r2SCAN gives V_O with 2 added H near the a-HfO<sub>2</sub>/a-In<sub>3</sub>GaZn<sub>2</sub>O<sub>8</sub> interface (within non-crystalline HfO<sub>2</sub>, 0.1 Å from interface no. 1) (remark: one site in one model; one charge is only metastable; the passivant doesn't stay bonded at the defect; a nearby site is lower; a lower state of another sort isn't counted; the same calculation in HSE06 missed its lab check) a thermodynamic charge-state transition energy (+4/+2) measured from the valence band top of amorphous In<sub>3</sub>GaZn<sub>2</sub>O<sub>8</sub> of 1.38 eV.

TASK predicts that an O vacancy with 2 N in place of 2 O beside it near the interface of amorphous Al2O3 on amorphous In3GaZn2O8 (0.4 Å into the amorphous In3GaZn2O8 from interface 1) (remark: one site in one model; a metastable level in HSE06; the glass itself may hold the carrier; includes a wider rearrangement of the stack; a broken-symmetry spin state; the same calculation in HSE06 missed its lab check) has a thermodynamic charge-state transition energy (+2/+1) measured from the valence band top of amorphous In<sub>3</sub>GaZn<sub>2</sub>O<sub>8</sub> of 0.36 eV.